PBEsol predicts that wurtzite SiGe (space group P63mc, No. 186) has an energy difference ΔE with respect to the Cm phase of 10.37 meV per atom. TPSS gives moissanite-6H (SiC) an energy difference ΔE with respect to the Cm phase of -627.0 meV per atom.